Simulation summary

otherwise clean Si(001)-2×1 with one C atom in the nearest like top site not bonded to the site, reaction H* + H* → H2(g) (recombinative desorption) at the two atoms of one dimer (Si-H and Si-H), 2.36 nm² cell by transition-state theory on rev-vdW-DF2//r²SCAN+rVV10 (remark: r2SCAN+rVV10 missed its lab check on barriers) -> log10 of k in 1/s for the activated step at a temperature of 400 °C -3.3, log10 of k in 1/s for the activated step at a temperature of 600 °C 0.6, log10 of k in 1/s for the activated step at a temperature of 800 °C 3.0, log10 of k in 1/s for the activated step at a temperature of 1000 °C 4.7
an extra Ba atom in amorphous InGaZnO4, Fermi level at mid-gap by HSE06 on r²SCAN geometries (remark: not checked against measurements; a learned potential made the glass) -> thermodynamically stable charge state 2 e
step in which adsorbed CH3C(CH)NC(CH3)NC(CH2)CH2 and adsorbed O react to give adsorbed CH3C(C)NC(CH3)NC(CH2)CH2 and adsorbed OH on Cu(111) by harmonic transition-state theory on r²SCAN+rVV10//rev-vdW-DF2 (remark: the same calculation in rev-vdW-DF2 missed its lab check on barriers) -> log₁₀(k1/s⁻¹), forward step, per site with θ = 1 for each adsorbed reactant, T = 200 °C 0.5, log₁₀(k1/s⁻¹), forward step, per site with θ = 1 for each adsorbed reactant, T = 300 °C 2.8, log₁₀(k1/s⁻¹), forward step, per site with θ = 1 for each adsorbed reactant, T = 400 °C 4.3, log₁₀(k_−1/s⁻¹), reverse step, per site with θ = 1 for each reacting adsorbate, T = 300 °C 5.7
gaseous Cr(OH), name: hydroxochromium by ωB97M-V//ωB97X-D3(BJ) -> Cr 4s character of the orbital vacated on vertical ionization 60 %, Cr 3d character of the orbital vacated on vertical ionization 30 %, contribution from outside the free atoms' occupied shells to the orbital emptied by vertical ionisation 6 %, RMS radius of the orbital vacated by vertical ionization 1.6 Å
polar orthorhombic (space group No. 29, Pca2_1) Hf0.5Zr0.5O2 containing Mo on 12.5% of cation sites and compensating cation-site vacancies on 6.25% of cation sites, stress-free, one quasi-random Zr14Hf12Mo4O64 cell by r²SCAN+rVV10 -> ECN of O 2.8, average first-shell bond length of O 2.060 Å
dissociation of adsorbed AlHBr into adsorbed AlH and Br on the Al/Sc-terminated Al3Sc(111) surface by RPBE//rev-vdW-DF2 (remark: this method puts whole depositions too far uphill) -> reaction energy E_rxn, non-interacting separate adsorbates 0.13 eV
the reaction IrH(PF3)4(g) + 1/2 CH3OH(g) → Ir(s) + 4 PF3(g) + 1/2 CH4(g) + 1/2 H2O(g) by optB88-vdW//rev-vdW-DF2 (remark: this method missed its lab check, putting depositions too far uphill) -> reaction energy (electronic) 1.41 eV, Gibbs free energy of reaction at 200 °C and 1 bar partial pressure of each gas -1.43 eV, Gibbs free energy of reaction at 300 °C and 1 bar partial pressure of each gas -1.97 eV, Gibbs free energy of reaction at 400 °C and 1 bar partial pressure of each gas -2.50 eV
hydroxylated m-ZrO2(-111) with 4.5 bridging OH/nm², HfCl4 adsorbed on a full inhibitor layer of butanethiol (bound by BuSH + OH* → C4H9S* + H2O; 3.0 per nm²), less one molecule per cell,, 1.33 nm² cell by transition-state theory on HSE06-D3(BJ)//r²SCAN+rVV10 (remark: not checked against measurements; with estimated vibrations) -> Arrhenius activation energy for molecular desorption (250 °C) 3.08 eV, lg(k_des/s⁻¹), molecular desorption, T = 150 °C -19.4, lg(k_des/s⁻¹), molecular desorption, T = 250 °C -12.4, lg(k_des/s⁻¹), molecular desorption, T = 350 °C -7.6